crystal & symmetry & case & theory & result \\
\hline
chi-Fe$_{5}$C$_{2}$ & - & (310) facet, terminated by C over Fe & DFT-r2SCAN & outer atoms move out from slab middle (C) -0.21 Å \\
K$_{2}$Te$_{3}$ & Pnma, No. 62 & (201) facet, terminated by 2 Te over Te & r2SCAN+rVV10 & outer atoms move out from slab middle (Te) -0.09 Å \\